DFT results

Calculations on tetragonal CrBeZn2N4 (I-4, tetragonal) (compare: mixture) with GGA-PBEsol yield a PBEsol band gap of 0.90 eV.